Computed values

According to HSE06 hybrid DFT, a substitutional Sc impurity (Ga or In site) at the In0.25Ga0.75As/GaAs(001) interface (1.56×10¹⁴ cm⁻²) has a substitutional impurity energy on the gallium site in the bulk region of GaAs, referenced to the principal interface site of 0.26 eV, a solute energy relative to the main interface site (substituted for Ga, second atomic layer on the In0.25Ga0.75As side) of 0.00 eV and a substitutional impurity energy on the gallium site in the bulk region of In0.25Ga0.75As, referenced to the principal interface site of -0.05 eV.

According to HSE06 hybrid DFT, Cl interstitial at the NiGe(101)/Ge(111) interface (1.79×10¹⁴ cm⁻²) (remark: another sort of site lies lower; a lone dopant may differ; an idealized interface; the same calculation in r2SCAN failed its lab check) has a relative energy of an interstitial in bulk germanium (main interface site as zero) of 2.53 eV, an energy change on moving the impurity from the main interface site to the Ge site in the first atomic layer of NiGe of -0.50 eV, a ΔE (interface interstitial minus main interface site) of 0.00 eV and an interstitial energy in the NiGe interior with respect to the main interface site of 3.80 eV.